r2SCAN+rVV10 predicts that anatase TiO2 ((101) film at -3% biaxial strain, space group C2/m) (remark: not checked against measurements) has a strain energy relative to the stress-free cell of 56.4 meV per formula unit and a mean in-plane stress (positive if tensile) of -8.7 GPa.